{"formula": "In₂Li₂Se₃Te", "sg": "No. 5", "xc": "PET-MAD-S 1.6 (machine-learned potential)", "ΔHf [eV atom⁻¹]": -0.98}
{"formula": "In3PAsSb", "sg": "P3m1", "xc": "WC", "remark": "doubtful: it includes the strain energy of another functional's geometry", "ΔHf [eV atom⁻¹]": -0.12}